{"formula": "TiVSi2", "sg": "Pmn21", "xc": "DFT-LDA", "density of states within about 0.2 eV of the Fermi energy [states/eV per atom]": 0.663}
{"formula": "NbW2CN2", "sg": "Amm2", "xc": "HSE", "density of states within about 0.2 eV of the Fermi energy [states/eV per atom]": 0.316}